DFT results

Compound & Symmetry & Case & Functional & Remark & Result \\
\hline
Ag2FeSnS4 & Fmm2 & Ge substituting for Sn, 1 in 4 & MACE-MPA-0+D3(BJ) (machine-learned potential) & - & substitution energy 0.30 eV \\
LuLaCs$_{2}$S$_{4}$ & No. 164 & Hf at the La position, 1/4 substitution & r²SCAN+rVV10 & doubtful & net spin moment of the cell 0.333 μB; largest spin moment on one atom 0.059 μB \\